DFT results

| crystal | symmetry | functional | compression modulus [GPa] | experiment |
|---|---|---|---|---|
| Mn$_{6}$IrPd | P$\bar{6}$m2 | MACE-MPA-0 (machine-learned potential) | 56 | - |
| bcc Fe | - | MACE-MPA-0 (machine-learned potential) | 204 | bulk modulus 168.3 GPa (isothermal) |
| TaNbP2 | C2 | PET-OMat-S (machine-learned potential) | 197 | - |
| hcp Ru | P63/mmc | DFT (PBEsol) | 349 | bulk modulus 327.1 GPa |